DFT results

- KZrF5 (Immm), under biaxial strain of -1.5% in the (001) plane: GGA-PBEsol (remark: without LO-TO splitting) top optical phonon 592 cm-1
- TaNbCu3Ru3 (P4mm), same cell size and shape as TaNbCu3Al3: GGA-PBEsol density of states within about 0.2 eV of the Fermi level 0.785 states/eV per atom
- RbLi2VO4 (I-42m): MS2 energy of formation -2.31 eV/atom
- CuHg2AlSe2S2 (Fmm2): TM (remark: doubtful: the gap is so narrow that the bands may be inverted) mean electron mass 0.06 m_e
- Y2ZnGa (P4/mmm): r²SCAN phonon-limited resistivity at 300 K 31.3 μΩ cm
- Fe8Co2GaSn (I4/mmm): r²SCAN energy of formation 0.02 eV/atom
- Mg2NiPd (Fm-3m): HSE computed band gap 0.00 eV
- YRhF6 (R-3): r²SCAN static permittivity 5.7
- BeCu2Br4 (I-42m): GFN1-xTB (tight binding) elastic constant C13 23.84 GPa, elastic constant C33 41.66 GPa, elastic constant C44 14.82 GPa, Poisson's ratio (Hill average) 0.324, longitudinal speed of sound in a polycrystal 3.037 km/s, transverse speed of sound in a polycrystal 1.549 km/s
- MgCdZnS3 (Cm): HSE energy of formation -1.10 eV/atom
- Gd3YO4F4 (Cm): HSE largest spin moment on one atom 6.936 μB, energy of mixing from GdOF and YOF in the R-3m structure 1.710 meV/atom
- Hf2AuC (R3m): PET-OMAD-S (machine-learned potential) (remark: without LO-TO splitting) top optical phonon 589 cm-1